First-principles data

Task: estimate the BLYP+D3(BJ) result for ordered Na₁.₅Li₁.₅Sb [P6̄m2].
Answer: ΔH_f -0.62 eV atom⁻¹

Task: estimate the PET-OMat-S (machine-learned potential) result for magnesium phosphide (Mg₃P₂) [P3̄m1].
Answer: ΔH_f -0.65 eV atom⁻¹
As measured, Mg3P2 (Ia-3) has a formation enthalpy of -464.6 kJ/mol (298 K, relative to white phosphorus).

Task: estimate the PET-OMAD-S (machine-learned potential) result for Sc₂InYN₄ [R3̄m].
Answer: ΔH_f -1.44 eV atom⁻¹

Q: What does PET-OMAD-S (machine-learned potential) give for Ta2RuPt [I4/mmm]?
A: The ΔH_f is -0.47 eV atom⁻¹.

Q: What does DFT (r2SCAN) give for W₂IrCu [Pmm2]?
A: The ΔH_f is 0.02 eV atom⁻¹.

Q: What does DFT (r2SCAN) give for vacancy-ordered double perovskite cesium tellurium chloride?
A: The ΔH_f is -1.52 eV atom⁻¹.

Task: estimate the DFT (PBEsol) result for Al3NP2 [P3m1].
Answer: ΔH_f -0.59 eV atom⁻¹

Task: estimate the DFT (r2SCAN) result for CdZn2S2Te [P3m1] (remark: doubtful: it includes the strain energy of another functional's geometry).
Answer: ΔH_f -0.74 eV atom⁻¹